Simulation summary

[optB86b-vdW on r2SCAN geometries] trigonal tungsten hemicarbide in No. 162, Nb impurity, rich limits set by the pure elements or spontaneous vacancies, ignoring other compounds (remark: the same calculation in r2SCAN missed its lab check): equilibrium activation energy of diffusion by W vacancies, from its most stable site (W-rich) = 4.70 eV, equilibrium activation energy of diffusion by W vacancies, from its most stable site (C-rich) = 4.62 eV
[RPBE on r2SCAN geometries] hexagonal tungsten monocarbide in No. 187, K impurity, rich limits set by the pure elements or spontaneous vacancies, ignoring other compounds (remark: the same calculation in r2SCAN missed its lab check; may not be converged with the cell's size; this route is in doubt): equilibrium activation energy of diffusion by W vacancies, from its most stable site (W-rich) = 7.88 eV, equilibrium activation energy of diffusion by W vacancies, from its most stable site (C-rich) = 7.47 eV
[optB86b-vdW on r2SCAN geometries] tetragonal tungsten silicide in No. 139, Nb impurity, rich limits set by the pure elements or spontaneous vacancies, ignoring other compounds (remark: the same calculation in r2SCAN missed its lab check; may not be converged with the cell's size; this route is in doubt): equilibrium activation energy of diffusion by W vacancies, from its most stable site (W-rich) = 9.49 eV, equilibrium activation energy of diffusion by W vacancies, from its most stable site (Si-rich) = 8.56 eV